- amorphous In-Ga-Zn oxide (In:Ga:Zn = 1:2:1), O atom (bonded to 2 In, 1 Ga and 1 Zn; 2.68 Å from the defect) at an O vacancy (charge 0; the missing O was bonded to 2 In and 1 Ga; nearest metals Zn at 1.5 Å, Ga at 1.8 Å, In at 2.2 Å, In at 2.4 Å and In at 3.7 Å): HSE06 on r²SCAN geometries (remark: such values missed their lab check; a learned potential made the glass; the sign means little, as η is near 1) nuclear quadrupole coupling constant C_Q of ¹⁷O -4.20 MHz
- non-crystalline In-Ga oxide of metal composition In:Ga = 3:1, O atom (bonded to 3 In; 2.43 Å from the defect) at an O vacancy with one H 2.6 Å away (charge -1; as H on metal; the missing O was bonded to 3 In; the metals nearest to the vacant site are In at 1.6 Å, In at 2.2 Å, In at 2.5 Å, In at 2.8 Å and Ga at 3.0 Å): LAK on r²SCAN geometries (remark: such values missed their lab check; a learned potential made the glass; it may ionize in a larger cell; metals trap two of the electrons, and in HSE06 such forms are almost never as stable as charge +1) nuclear quadrupole coupling constant C_Q of ¹⁷O 5.49 MHz
- transition state of the gas-phase ligand exchange SiH(N(CH3)2)3 + Zn(C2H5)2 → SiH(CH2CH3)(N(CH3)2)2 + Zn(N(CH3)2)(C2H5), on the singlet potential energy surface: ωB97X-D3(BJ) abs(ν$_{imag}$) 170 cm^-1, length of the additional N-Zn bond between the two reactants 2.18 Å, Mayer bond index of the additional N–Zn bond joining the two reactants 0.31, Hirshfeld fragment charge (first reactant) 0.03 e
- reaction Me-amd* → CH3NC(CH3)NCH2* + H* on Ru(10-15) precovered with 23.6 B per nm², 1.35 nm² cell, Me-amd: N,N'-dimethylacetamidinate: harmonic transition-state theory on optB88-vdW//rev-vdW-DF2 (remark: the same calculation in rev-vdW-DF2 missed its lab check on clean surfaces' barriers; the surface itself rearranges; the layer rearranges into a higher form than its reference, and a lower one may exist; the barrier may be far too high, as the path may not begin at the reactant's lowest pose; the search may have missed a lower arrangement of the layer; the barrier may be too low, as DFT didn't follow the whole path) lg(k$_{fwd}$/s⁻¹) at 200 °C -2.0, lg(k$_{fwd}$/s⁻¹) at 300 °C 0.5, lg(k$_{fwd}$/s⁻¹) at 400 °C 2.3
- monoclinic gallium(III) oxide, Ga-Mg pair (Ga$_{\mathrm{i}}$–Mg$_{\mathrm{Ga}}$), charge +1, spin 1/2, on the Ga site with 6 O at a mean 2.00 Å, about C1 symmetry, nucleus: O with 2 Ga at 1.82 Å and 1 Mg at 2.05 Å, 2.92 Å from the atom with the most spin: r²SCAN on HSE06 geometries (remark: this charge is never the stable one; in a test radical the isotropic part was over 25% off the all-electron value) ¹⁷O Fermi contact term -79.5 MHz, anisotropic part b of the ¹⁷O hyperfine interaction (A∥ = a$_{iso}$ + 2b) -14.3 MHz
- product complex of the gas-phase reaction Hf(CH3)2Cp2 + HOSiH2OSiH2OH → Hf(OSiH2OSiH2OH)(CH3)2Cp + CpH, singlet; path: direct proton transfer from the second OH; second reactant: a molecular model of a pair of neighbouring silanols; surface modeled: silica: PW6B95-D3(BJ)//ωB97X-D3(BJ) (remark: not checked against measurements) 298 K enthalpy referenced to the isolated reactants -43.2 kJ mol⁻¹
- non-crystalline In$_2$O$_3$, reaction In-O + NH3 → In-NH2 + H-O of one molecule with one In-O bond, at one 2.21 Å bond chosen for a low-lying TS, where the attacked In has 5 O neighbors and the leaving O has 4 In, at 86°, 94° and 146° to the bond: rev-vdW-DF2 on r²SCAN+rVV10 geometries (remark: the same calculation in r2SCAN+rVV10 missed its lab check on reaction energies; a learned potential made the glass; other bonds change too; the search is unsure in glasses with a metal; counted from a lower form of the glass) energy of reaction from the separated gas molecule and glass, negative when energetically favored 0.89 eV
- SiH3SiH2SiH2 adsorbed on Si-terminated PtSi(011) (axes b < a < c) precovered with 3.8 CH2CHCH2 per nm², 1.58 nm² cell: RPBE//rev-vdW-DF2 (remark: the same calculation in rev-vdW-DF2 missed its lab check on clean surfaces) formation energy ΔE$_f$ with respect to gaseous SiH$_4$ and H$_2$ 0.51 eV, change in E$_{ads}$ with respect to the pristine surface (positive = less strongly bound) 0.77 eV
- ordered Hf$_{0.5}$Zr$_{0.5}$O$_2$ (space group #7), W-Al pair (WHf–AlHf), ordered phase of the alloy, minimum-energy defect configuration at each q: HSE06 (remark: the supercell may bias an open shell's anisotropy; not checked against measurements) slope of the defect formation energy versus biaxial strain in the (001) plane (tensile positive) for charge state 0 105 meV/%, strain derivative of the defect formation energy under uniaxial tension along [100], charge state 0 -5 meV/%
- pristine Mo(110) after an uptake of 7.2 H atoms nm⁻², recoil ejection of H from the surface, outermost H atom with 3 H-Mo bonds to the surface, recoil along the outward surface normal, 0.84 nm² cell, 0 K: r²SCAN mean d_H-Mo to the surface prior to the kick 2.00 Å, atoms-in-molecules (AIM) charge on the kicked H before the impulse -0.43 e, average Bader charge on the bonded Mo neighbours prior to recoil 0.21 e
- amorphous phase of In-Ga-Zn-O with 2:1:3 cation stoichiometry, Zn atom (with a share of the trapped electrons; neighbours O at 1.98, 2.02 and 2.11 Å; nearest metal In at 2.62 Å; 1.27 Å from the defect) at an O vacancy (charge 0; the missing O was bonded to 2 In and 1 Zn; nearest metals Zn at 1.3 Å, In at 2.1 Å, In at 2.2 Å, Ga at 2.9 Å and Ga at 3.0 Å): r²SCAN (remark: not checked against measurements; a learned potential made the glass; with the core hole its sign may differ) initial-state Zn 1s core-level shift (CLS) from the mean Zn binding energy in the defect-free film 1.06 eV, initial-state Zn 1s core-level binding energy shift relative to the same atom in the defect-free structure 0.57 eV
- Cu(111) (clean surface), O atom (in C4H10AlO; bonded to C and Al, and to Cu of the surface) of the adsorbed product of the step AlMe2(OiPr) → AlMe(OiPr)* + Me*, areal coverage of 1.14 per square nanometer: r²SCAN+rVV10 (remark: the product may have lower forms) d(O–C) 1.44 Å, d(O–Al) 1.77 Å, O–Cu bond length to the surface 2.15 Å, height along the surface normal, measured from the adsorbate-free slab's topmost heavy atom 2.3 Å
- amorphous phase of In-Ga-Zn-O with 5:1:3 cation stoichiometry, O atom (of a hydroxyl; neighbours Zn at 2.02 Å (which has 4 O), Zn at 2.03 Å (4 O), Zn at 2.08 Å (4 O); H at 0.997 Å; 1.0 Å from the defect) at interstitial H (charge +1; as a hydroxyl; nearest metals Zn at 2.3 Å, Zn at 2.4 Å, Zn at 2.6 Å, In at 2.8 Å and Zn at 3.0 Å): HSE06 ΔSCF on r²SCAN geometries (remark: a learned potential made the glass; without the cell's charged background, about 0.2 eV higher per unit of positive charge) oxygen 1s core-level binding energy minus its mean value in the film without defects 1.66 eV
- a-SiO$_2$ (4.1 F/nm²), N atom (bonded to 3 C, and to Si of the surface) of intact adsorbed NMe3, areal coverage of 0.69 per square nanometer: r²SCAN ΔSCF on r²SCAN+rVV10 geometries (remark: its lab check passed, but had no case like this; one small patch, and a learned potential made the glass; the surface is metastable, as it has a lower form) N 1s core-level binding energy (CLBE, from the surface's pre-adsorption vacuum level, aligned to one measured peak) 406.71 eV
- polar orthorhombic hafnia (space group #29), Ta-La pair (TaHf–LaHf), charge +1, spin 1/2, about C1 symmetry, nucleus: O with 1 O at 2.07 Å and 4 Hf at 2.19 to 2.32 Å, 2.07 Å from the atom with the most spin: HSE06 (remark: a lower, rearranged state exists; the electron may be partly the host's own) ¹⁷O Fermi contact term -71.5 MHz, anisotropic part b of the ¹⁷O hyperfine interaction (A∥ = a$_{iso}$ + 2b) -66.4 MHz, ¹⁷O quadrupole coupling constant -6.44 MHz, asymmetry parameter of the electric-field-gradient (EFG) tensor 0.23, Voronoi spin population of the atom 0.404 electrons, local s-channel spin population (PAW-sphere projection) 0.011 electrons
- m-zirconium dioxide, Mn-on-Zr substitution (MnZr), net magnetization 4 μB (q = +1), 3 μB (q = 0): DD-r²SCAN (remark: the spin is unsure; such values missed their lab check) ħω_eff, charge state q = +1, along the +1/0 configuration coordinate 33 meV, Franck–Condon shift d$_{FC}$ in charge state 0, from the geometry of charge state +1 1.22 eV, Huang–Rhys factor S for relaxation in charge state 0 from the geometry of charge state +1 32, ħω_eff, charge state q = 0, along the +1/0 configuration coordinate 33 meV, spectral width of the emission at T = 0 K (e⁻ capture, initial q = +1) 0.54 eV
- hydroxyl-covered (0001) plane of α-phase Al$_2$O$_3$ with 15.3 × 10¹⁴ bridging OH groups per cm², ordered monolayer of the aminosilane C10H12F5NSi (O-H* + R-SiMe2(NMe2) → O-SiMe2R* + HNMe2, R = pentafluorophenyl): rev-vdW-DF2 (remark: not checked against measurements; a small difference, which magnifies errors; at one density or more, includes a rearrangement of the surface) reaction energy per additional molecule as coverage goes from 2.56 to 3.41 nm⁻² (negative if favourable) 5.1 eV
- Pca2₁ Hf$_{0.5}$Zr$_{0.5}$O$_2$ with 12.5% Sc on cation sites, compensated by vacancies on 3.12% of O sites, ε = 0% (biaxial), (001) film, Hf$_{14}$Zr$_{14}$Sc$_4$O$_{62}$ SQS supercell, uniform P reversal, oxygen moving across the cation planes via a Pbcm structure: PBEsol (remark: not checked against measurements) ferroelectric switching barrier 178.4 meV per formula unit, energy difference between the reversed and initial states at fixed dopant positions 13.9 meV per formula unit, spontaneous polarisation along c, taken as half the switched charge 72.5 μC/cm2
- Ti$_2$AlC (space group #194), (0001) slab, MAX-phase structure, 27.4 Å slab, relaxed in the 1×1 cell, cut between atomic planes 2.28 Å apart, with Ti outermost on one side and Al on the other, on the side cut with Ti outermost, for the outermost Ti atom: r²SCAN (remark: r2SCAN probably overstates the clean faces' magnetism) outward relaxation relative to the bulk-terminated position -0.04 Å, magnitude of the lateral shift from the unrelaxed bulk position 0.00 Å, Bader effective charge Q 1.17 e, shortest titanium-carbon distance 2.081 Å, on-site magnetic moment m 0.50 Bohr magnetons
- amorphous phase of In-Ga-Zn-O with 4:1:1 cation stoichiometry, O atom (bonded to 3 In and 1 Zn; 3.95 Å from the defect) at an O vacancy with one H 4.1 Å away (charge -1; as H on metal; the missing O was bonded to 3 In and 1 Ga; the metals nearest to the vacant site are In at 1.6 Å, In at 1.7 Å, In at 2.5 Å, In at 3.3 Å and In at 3.4 Å): r²SCAN (remark: not checked against measurements; a learned potential made the glass; it may ionize in a larger cell; metals trap two of the electrons, and in HSE06 such forms are almost never as stable as charge +1; without the cell's charged background, about 0.2 eV higher per unit of positive charge; with the core hole its sign may differ) initial-state O 1s core-level shift (CLS) from the mean O binding energy in the defect-free film 0.25 eV, initial-state O 1s core-level binding energy shift relative to the same atom in the defect-free structure 0.12 eV
- β-Si3N4(0001) with 6.0 NH2 and 6.0 NH per nm², surface N atom (bonded to H and Si, and to Si of the adsorbate; donating an H bond to N; level with the adsorbate-free surface's top heavy atom) beside the adsorbed product of the step N-SiH2Cl* + N2H4 → N-SiH2(NHNH2)* + HCl (earlier: SiH2Cl2 binds at N-H and loses Cl as HCl), coverage 0.67 per nm²: r²SCAN+rVV10 (remark: the product may have lower forms) d(N–H) 1.02 Å, d(N–Si) 1.73 Å, distance from surface N to the bonded Si atom of the adsorbate 1.70 Å, H···A contact length of the donated hydrogen bond (A = N) 2.02 Å
- the aqueous cleavage of the Si-N bond of Si(OH)3-NHSiH3 (a cluster model of silicon nitride) by OH⁻, 6 further explicit waters, etchant at 1 mol/L, associative path: PBE0-D3(BJ)/SMD//B3LYP-D4 (remark: this method missed its lab check; ωB97M-V's Si-N barriers are far below those from measured etch rates) Gibbs free energy barrier at 25 °C (largest rise from the reactants or any preceding minimum) 65.3 kJ mol⁻¹, decadic logarithm of the Eyring–Polanyi rate per bond in s⁻¹ at 25 °C with etchant at 1 mol dm⁻³ 1.4
- amorphous phase of In-Ga-Zn-O with 5:1:6 cation stoichiometry, O atom (bonded to 1 In, 1 Ga and 2 Zn; 2.57 Å from the defect) at interstitial H (charge -1; as H on metal; nearest metals In at 1.8 Å, Ga at 2.2 Å, Zn at 2.6 Å, Zn at 2.7 Å and Ga at 2.9 Å): r²SCAN (remark: such values missed their lab check; a learned potential made the glass; usually not the lowest form at this charge) nuclear quadrupole coupling constant C_Q of ¹⁷O -4.03 MHz, EFG tensor asymmetry 0.53
- a-InGaZnO$_4$ with 6.9 surface OH sites per nm², band of the Si-H stretch of SiH3 bonded to O (the 3rd highest in wavenumber of 3 such; one mode per cell) at the reacting site before the step O-SiH3* + H2O → O-SiH2(OH)* + H2 (earlier: SiH3(NiPr2) binds at O-H and loses NiPr2 as HNiPr2), simulation cell of 1.2 nm²: r²SCAN+rVV10 (remark: not checked against measurements; one small patch, and a learned potential made the glass) IR intensity per cell from the dynamic dipole normal to the surface 2.2 km/mol